Computed values

Al₂O₃ (amorphous, 7.2 surface OH per nm²), O atom (bonded to C and Hf, and to Al of the surface; O-C 1.42 Å, O-Hf 2.23 Å, O-surface Al 1.78 Å) of intact adsorbed Hf(OMe)4, surface coverage 0.90 nm⁻² / PBEsol ΔSCF on r²SCAN+rVV10 geometries (remark: not checked against measurements; one small patch, and a learned potential made the glass; the surface is metastable, as it has a lower form; partly dissociated, with a bond stretched by over 18%; a bond of the surface opens) / O 1s core-level shift with respect to O bound to C and Hf in gaseous hafnium tetramethoxide 0.15 eV
stack of HfO₂ (monoclinic, (010) orientation) between TiN(001) electrodes with its oxygen content raised by 3.7 atoms/nm², O atom (bonded to 1 Ti at 1.93 Å and 2 Hf at 2.13 to 2.25 Å; 3.1 Å from the defect's centre; 2.1 Å into the monoclinic HfO2(010) from the electrode's outer plane) at O on N's site (in the electrode's outer plane) in a stack / LAK ΔSCF on r²SCAN geometries (remark: atoms' shifts narrowly missed their lab check; one small model of the interface) / E_B(O 1s, with defect) − E_B(O 1s, same atom without defect) 0.05 eV
InGaZnO4 [P2/m], Hf on Ga's site, Ga and Zn ordered in rows, charge +1, atom: O with 1 Ga at 1.90 Å, 1 Hf at 1.99 Å and 2 Zn at 2.01 to 2.44 Å, 2.0 Å from the defect / PBEsol ΔSCF on r²SCAN geometries (remark: such values missed their lab check) / O 1s BE shift referenced to the same crystallographic site in the pristine host 0.50 eV / O 1s core-level binding energy shift relative to the average over O sites in the perfect crystal 0.76 eV
amorphous In-Ga-Zn oxide (In:Ga:Zn = 2:1:1), O atom (neighbours In at 2.08 Å (which has 6 O), In at 2.15 Å (4 O), In at 2.15 Å (5 O), In at 2.57 Å (5 O); 3.49 Å from the defect) at an O vacancy (charge 0; the missing O was bonded to 4 In; nearest metals In at 1.9 Å, In at 2.2 Å, In at 2.6 Å, In at 2.7 Å and Zn at 3.2 Å) / HSE06 ΔSCF on r²SCAN geometries (remark: not checked against measurements; a learned potential made the glass) / O 1s chemical shift in binding energy, referenced to the average of all O sites in the defect-free film -0.01 eV
a-Al₂O₃/a-InGaZnO₄ stack, O atom (bonded to 1 H at 0.97 Å, 1 Ga at 1.86 Å and 1 Al at 2.06 Å; bonded to the added H; 0.7 Å into the amorphous InGaZnO4 from the interface) at an O vacancy with added 2 H (charge +4; 1.8 Å into the amorphous InGaZnO4 from the interface) in a stack / PBEsol ΔSCF on HSE06 geometries (remark: atoms' shifts narrowly missed their lab check; one small model of the interface; includes a wider rearrangement of the stack; atoms move off their sites; the passivant doesn't stay bonded at the defect; the defect has rebonded away from its first site) / O 1s XPS peak shift toward higher binding energy from the average position inside the amorphous InGaZnO₄ before the defect is introduced 2.77 eV / initial-state contribution to the O 1s core-level shift relative to the mean line position inside defect-free amorphous InGaZnO₄ 1.61 eV / final-state shift ΔE_FS(O 1s) vs. the mean line inside a-InGaZnO₄ without the defect 1.16 eV
bixbyite In2O3 [Ia-3], F on O's site next to Si on In's site, charge +2, on the In site with 6 O at 2.13 to 2.23 Å, atom: O with 1 Si at 1.69 Å and 2 In at 2.32 to 2.49 Å, 1.7 Å from the defect / r²SCAN ΔSCF (remark: such values missed their lab check) / O 1s BE shift vs. pristine crystal 1.27 eV / O 1s initial-state CLS vs. defect-free bulk 0.90 eV / screening contribution to the O 1s binding-energy shift with respect to the pristine crystal 0.37 eV
SiO₂ on Si₀.₅Ge₀.₅(001) pseudomorphic to Si, O atom (bonded to 2 Si at 1.63 to 1.66 Å with an angle of 130°; 3.4 Å from the defect's centre; 0.8 Å into the amorphous SiO2 from the interface) at a Si dangling bond (backed by two Si and one Ge) (charge 0; spin moment 1 μB; 0.8 Å into the Si0.5Ge0.5 from the interface) in a stack / PBEsol ΔSCF on HSE06 geometries (remark: atoms' shifts narrowly missed their lab check; one small model of the interface; the alloy is an ordered stand-in; the mean of any spin-split line) / E_B(O 1s, with defect) − E_B(O 1s, same atom without defect) -0.07 eV
(001)-oriented monoclinic HfO₂ on amorphous SiO₂, O atom (bonded to 3 Si at 1.77 to 1.81 Å; 4.0 Å from the defect's centre; 4.0 Å into the amorphous SiO2 from the interface) at an O vacancy (charge +2; 3.5 Å into the amorphous SiO2 from the interface) in a stack / HSE06 ΔSCF (remark: atoms' shifts narrowly missed their lab check; one small model of the interface; includes a wider rearrangement of the stack; atoms move off their sites; includes this model's interface dipole; not converged with the cell's size) / ΔE_B(O 1s) relative to the average inside defect-free monoclinic HfO₂ 4.30 eV
a-Al₂O₃/a-SiO₂ stack, O atom (bonded to 3 Al at 1.79 to 1.90 Å; 3.4 Å from the defect's centre; 3.8 Å into the amorphous Al2O3 from the interface) at an O vacancy (charge +2; 4.4 Å into the amorphous Al2O3 from the interface) in a stack / PBEsol ΔSCF on HSE06 geometries (remark: atoms' shifts narrowly missed their lab check; one small model of the interface; includes a wider rearrangement of the stack) / O 1s XPS peak shift toward higher binding energy from the average position inside the amorphous Al₂O₃ before the defect is introduced 1.10 eV / initial-state contribution to the O 1s core-level shift relative to the mean line position inside defect-free amorphous Al₂O₃ 1.19 eV / final-state shift ΔE_FS(O 1s) vs. the mean line inside a-Al₂O₃ without the defect -0.09 eV
amorphous In-Ga-Zn oxide (In:Ga:Zn = 2:2:1), O atom (of a hydroxyl; neighbours Zn at 2.08 Å (which has 4 O), Zn at 2.08 Å (5 O), In at 2.18 Å (5 O); H at 0.988 Å; 0.99 Å from the defect) at interstitial H (charge +1; as a hydroxyl; nearest metals Zn at 2.5 Å, Zn at 2.6 Å, Ga at 2.7 Å, In at 2.7 Å and In at 2.9 Å) / LAK ΔSCF on r²SCAN geometries (remark: a learned potential made the glass; without the cell's charged background, about 0.2 eV higher per unit of positive charge) / O 1s chemical shift in binding energy, referenced to the average of all O sites in the defect-free film 1.50 eV
orthorhombic Hf0.5Zr0.5O2 between W(001) electrodes with 6.0 more O per nm², O atom (bonded to 2 Hf at 2.03 to 2.12 Å and 1 Zr at 2.21 Å; 4.6 Å into the orthorhombic Hf0.5Zr0.5O2 from the electrode's outer plane that the polarization points towards) in a stack / r²SCAN ΔSCF (remark: atoms' shifts narrowly missed their lab check; one small model of the interface; the stack has a lower, rebuilt form; the shift's zero is unsure by a few tenths of an eV) / O 1s core-level shift (CLS) from the BE averaged over sites in orthorhombic Hf₀.₅Zr₀.₅O₂ between 3 and 5.5 Å from the metal -0.27 eV
atomistic model 2 of the all-amorphous SiO₂-on-InGaZnO₄ stack, O atom (bonded to 2 Zn at 1.87 to 1.89 Å and 1 In at 2.07 Å; 1.2 Å into the amorphous InGaZnO4 from the interface) in a stack / r²SCAN ΔSCF on HSE06 geometries (remark: atoms' shifts narrowly missed their lab check; one small model of the interface) / O 1s chemical shift from the average binding energy in the bulk-like region of the amorphous InGaZnO₄ -0.48 eV